Simulation summary

PBEsol on r²SCAN+rVV10 geometries run on freestanding (001)-oriented Hf0.5Zr0.5O2 thin film 8 cation layers thick, cut from the ferroelectric orthorhombic Pca2_1 phase, polarization along c, alternating Hf and Zr planes, 1 F⁻ adsorbed on the positive surface and as many O replaced by F on the negative surface per 26 Å² cell (remark: not checked against measurements) finished: specific surface energy (mean of both faces, relative to the crystal and free HF and H2O at 0 K) = 1.0 J m-2, E − E_ref (ref.: bulk monoclinic P21/c with isolated HF and H2O at 0 K) = 268.4 meV per cation, E_rel of the parent crystal (reference: bulk monoclinic P21/c) = 55.8 meV per cation, vacuum level step across the film (positive-polarization side minus negative-polarization side) = -0.75 eV
LDA on r²SCAN+rVV10 geometries run on freestanding (010)-oriented ZrO2 thin film 4 cation layers thick, cut from the ferroelectric orthorhombic Pca2_1 phase, polar along c, each face carrying 2 × 2 F in place of 2 O per 27 Å² (remark: not checked against measurements; it may have no barrier to the lower form; only metastable) finished: specific surface energy (mean of both faces, relative to the crystal and free HF and H2O at 0 K) = -1.0 J m-2, E − E_ref (ref.: bulk monoclinic P21/c with isolated HF and H2O at 0 K) = -393.9 meV per cation, surface reaction energy for HF on the bare film, per O swapped for 2 F with H2O eliminated (negative if downhill) = -2.466 eV, vacuum-level difference ΔE_vac between the two sides (absolute value) = 1.63 eV
r²SCAN on r²SCAN+rVV10 geometries run on t-HfO2 (001) slab in vacuum (P42/nmc, 8 cation layers), Miller indices referred to a 3.6 × 3.6 × 5.2 Å cell, 2 H2O adsorbed per 25 Å² surface cell on each side (remark: the same calculation in r2SCAN+rVV10 missed its lab check; it may have no barrier to the lower form; only metastable) finished: specific surface energy (mean of both faces, relative to the crystal and free H2O at 0 K) = 0.2 J m-2, reaction energy per H2O taken up by the bare film (negative if exothermic) = -1.046 eV